{"compound": "platinum dialuminide", "space_group": "Fm-3m", "system": "H bound to the Al vacancy, 1 Pt and 1 Al around the H atom, energy to form the vacancy counted, H2 gas as the H source, removed Al placed in a pure Al reservoir", "method": "r2SCAN", "remark": "not checked against measurements", "heat of solution without zero-point correction [eV]": 2.49, "ZPE-corrected solution energy [eV]": 2.51}
{"compound": "extra zinc atom in compacted amorphous SiO2", "system": "net charge +1, Fermi energy at midgap, cell average over ground-state sites", "method": "r2SCAN", "remark": "not checked against measurements; the glass is a bond-switching model", "formation energy with μ_Zn = E(bulk Zn) [eV]": 2.15, "E_sol vs. isolated Zn atom [eV]": 0.67}
{"compound": "molybdenum disilicide", "space_group": "I4/mmm", "system": "gold on the molybdenum site (Au_Mo)", "method": "RPBE on r²SCAN geometries", "remark": "not checked against measurements; may not be converged with the cell's size", "E_sol(Au), μ_Au = E_bulk(Au), μ_Mo = E_bulk(Mo) [eV]": 3.82}
{"compound": "an extra Al atom in amorphous SiO2 of ordinary density, built by bond switching", "system": "charge 0, mean over cells' lowest sites", "method": "HSE06 on r²SCAN geometries", "remark": "not checked against measurements; the glass is a bond-switching model", "E_sol vs. isolated Al atom [eV]": -1.51}
{"compound": "an extra Mo atom in amorphous SiOCN with 11% H", "system": "charge 0, mean over cells' lowest sites", "method": "HSE06 on r²SCAN geometries", "remark": "not checked against measurements; the glass is a bond-switching model", "E_sol vs. isolated Mo atom [eV]": -1.76}
{"compound": "TiN", "space_group": "Fm-3m", "system": "Si on Ti's site, rich limits set by the pure elements or spontaneous vacancies, ignoring other compounds", "method": "optB86b-vdW on r²SCAN geometries", "remark": "not checked against measurements", "Si impurity formation energy in the Ti-rich limit, referenced to bulk Si [eV]": 2.74, "Si impurity formation energy in the N-rich limit, referenced to bulk Si [eV]": 0.22}
{"compound": "tungsten", "space_group": "Pm-3n", "system": "F–vacancy complex, the lowest of the inequivalent W sites, F next to 3 W, including the vacancy's formation, F taken from HF with release of H2", "method": "PBEsol on rescaled r²SCAN geometries", "remark": "not checked against measurements", "heat of solution without zero-point correction [eV]": 5.34, "impurity solution energy after r2SCAN zero-point correction [eV]": 5.29}
{"compound": "cobalt disilicide", "space_group": "Fm-3m", "system": "silver on the cobalt site (Ag_Co), Δμ_i ≤ 0 and vacancy E_f ≥ 0 as the only bounds on the rich limits, no limits from other compounds", "method": "r2SCAN", "remark": "not checked against measurements", "Ag impurity formation energy in the Co-rich limit, referenced to bulk Ag [eV]": 2.85, "Ag impurity formation energy in the Si-rich limit, referenced to bulk Ag [eV]": 1.62}
{"compound": "hafnium monocarbide", "space_group": "Fm-3m", "system": "H bound to the Hf vacancy, H coordination: 5 Hf, host C off-site, includes vacancy creation, reference states: gaseous H2 for H, pure element for removed Hf", "method": "r2SCAN", "remark": "not checked against measurements", "heat of solution without zero-point correction [eV]": 7.94, "ZPE-corrected solution energy [eV]": 7.96}
{"compound": "titanium diboride", "space_group": "P6/mmm", "system": "molybdenum on the titanium site (Mo_Ti)", "method": "PBEsol on r²SCAN geometries", "remark": "not checked against measurements; may not be converged with the cell's size", "E_sol(Mo), μ_Mo = E_bulk(Mo), μ_Ti = E_bulk(Ti) [eV]": 1.81}
{"compound": "OsAl", "space_group": "Pm-3m", "system": "fluorine interstitial defect (F_i), lowest-energy site, F coordinated by 2 Al and 2 Os, relative to gas-phase F2", "method": "RPBE on rescaled r²SCAN geometries", "remark": "not checked against measurements", "heat of solution without zero-point correction [eV]": 1.59, "impurity solution energy after r2SCAN zero-point correction [eV]": 1.62}
{"compound": "hydrogenated a-C containing 36 atom % H (C96H54 supercell)", "system": "one Ar atom, most stable site in a single supercell, center 2.8 Å from the nearest unperturbed host atom, shortest guest–host distance d(Ar–H) = 2.80 Å", "method": "PBE0-D3(BJ) on r²SCAN+rVV10 geometries", "remark": "not checked against measurements; the glass is a bond-switching model", "incorporation energy relative to the isolated gas species (negative if bound) [eV]": -0.24}